amorphous gallium zinc oxide with an atomic Ga:Zn ratio of 2:1, Ga atom (bonded to 5 O; 3.46 Å from the defect) at an O vacancy (charge +2; the missing O was bonded to 2 Ga and 1 Zn; nearest metals Ga at 1.9 Å, Ga at 2.1 Å, Zn at 2.5 Å, Ga at 3.4 Å and Ga at 3.5 Å) / r²SCAN (remark: not checked against measurements; a learned potential made the glass; without the cell's charged background, about 0.2 eV higher per unit of positive charge; with the core hole its sign may differ) / initial-state Ga 1s binding-energy shift (relative to its element's mean in the defect-free film) -0.14 eV / initial-state Ga 1s binding-energy shift (relative to the same atom without the defect) 0.23 eV